crystal; symmetry; system; method; remark; result
ScAl; Pm-3m; free-standing 1.85 nm thick (111) film, 19 atomic layers, both faces Al-terminated, 300 K, current along [10-1]; r2SCAN; not checked against measurements; "ballistic electrical conductance per unit transverse length 5.96 G₀/nm; ballistic conductance per unit area 0.250 ×10¹⁵ S/m²; ballistic conductance per unit area relative to bulk 0.645; electrical conductivity normalized to the bulk value for the same constant relaxation time 0.350"
wurtzite gallium mononitride; P63mc; beryllium substituting for gallium adjacent to iron substituting for gallium, charge 0, spin 3, about C1 symmetry, nucleus: Be with 3 N at 1.71 to 1.72 Å, part of the defect, 3.16 Å from the atom with the most spin; DD-PBE0 on HSE06 geometries; "a state with opposed spins is lower; not HSE06's ground state"; "isotropic hyperfine coupling constant for ⁹Be -0.43 MHz; axial component b of the beryllium-9 hyperfine tensor (A∥ = A_iso + 2b) -0.25 MHz; ⁹Be nuclear quadrupolar coupling constant CQ 2.07 MHz; ∫(ρ↑ − ρ↓) dV over the atom's Voronoi cell 0.021 electrons"
SiO2/Si0.5Ge0.5(001) strained to Si; -; Si dangling bond (backed by two Si and one Ge, a model of the Pb1 centre) near the interface, 1.0 Å into the Si0.5Ge0.5 from interface 1, total charge 0, reaction: Si• + HF → Si-F + H; HSE06; "one path at one site in one model; a route with other bond changes is lower; the released atom ends up bonded, not free; not checked against measurements"; energy of the transition state with respect to the neutral dangling bond plus free HF 1.75 eV
H-occupied O vacancy in amorphous Ga-Sn oxide with Ga:Sn = 1:1; -; averaged over sites; HSE06; "a learned potential made the glass; not checked against measurements"; "reaction energy per H for filling the vacancy from H2 gas (negative = favorable), charge state 0 when empty and +1 when filled, Fermi level at the CBM -0.22 eV; reaction energy per H for filling the vacancy from H2 gas (negative = favorable), charge state +2 when empty and +1 when filled, Fermi level at the CBM -0.48 eV"
cubic BAs; F-43m; Fe on B's site, in its lowest form at each charge; HSE06; "the spin is unsure; not checked against measurements"; "trap level Et − Ev (0/−1) 0.54 eV; pressure dependence of the (0/-1) level above EV, d(ET − EV)/dP -2 meV/GPa; linear pressure coefficient of E_CBM − ε(0/-1) -4 meV/GPa"
SiH2I2* → SiHI2* + H* on Ni-precovered Ni/Si-terminated NiSi(111) (7.8 Ni/nm²); -; supercell area of 1.16 nm²; r2SCAN+rVV10//rev-vdW-DF2; "not checked against measurements; the surface itself rearranges; an adsorbate has partly split; an adsorbed state may be short-lived; it may split as it lands"; ΔE of reaction with adsorbates at infinite separation 0.21 eV
amorphous Ga-Zn oxide (Ga:Zn = 1:1); -; "O atom (bonded to 2 Ga and 2 Zn; 3.73 Å from the defect) at an O vacancy holding one H (charge -1; as H on metal; the missing O was bonded to 1 Ga and 3 Zn; nearest metals Zn at 1.7 Å, Zn at 1.9 Å, Ga at 2.2 Å, Zn at 2.6 Å and Ga at 3.2 Å)"; r2SCAN; "not checked against measurements; a learned potential made the glass; metals trap two of the electrons; without the cell's charged background, about 0.2 eV higher per unit of positive charge; with the core hole its sign may differ"; "initial-state contribution to the O 1s binding energy shift from the average over O atoms in the defect-free film -0.16 eV; initial-state oxygen 1s core-electron binding energy minus that of the same atom without the defect -0.16 eV"
lone Mo adatom on two epitaxial W monolayers strained to the in-plane lattice of the underlying Ru(0001); -; -; transition-state theory on RPBE; "not checked against measurements; probably depends on the cell's size; the added element's arrangement is assumed; the prefactor is assumed, and may be tenfold off"; "surface-diffusion hop rate per path, lowest-barrier direction, 25 °C 4.3e+09 s⁻¹; surface-diffusion hop rate per path, lowest-barrier direction, 100 °C 2.3e+10 s⁻¹; surface-diffusion hop rate per path, lowest-barrier direction, 250 °C 1.7e+11 s⁻¹; surface-diffusion hop rate per path, lowest-barrier direction, 400 °C 5.6e+11 s⁻¹"